First-principles data

Within DFT-HSE06, copper silver indium selenide (CuAgIn2Se4) (I-4) (remark: doubtful: it includes the strain energy of another functional's geometry) is found to have an enthalpy of mixing ΔH_mix from the I-42d end members CuInSe2 and AgInSe2 of 6.098 meV per atom.